Compound	Symmetry	Method	Result
Sm₃AuSnS₇	#173	DFT-r2SCAN	mass density 6.10 g/cm^3; formation energy with respect to competing phases 14 meV/atom
LiCaSb₂	#129	r²SCAN+rVV10	mass density 4.76 g/cm^3; formation energy with respect to competing phases 126 meV/atom; energy of cohesion 3.06 eV atom⁻¹; D(EF) 0.54 per eV per atom
double perovskite Sr₂InTaO₆	-	DFT-r2SCAN	mass density 7.01 g/cm^3; formation energy with respect to competing phases -42 meV/atom; energy of cohesion 6.08 eV atom⁻¹
K2P2S6	Immm	r²SCAN+rVV10	mass density 2.19 g/cm^3; formation energy with respect to competing phases -46 meV/atom; energy of cohesion 3.54 eV atom⁻¹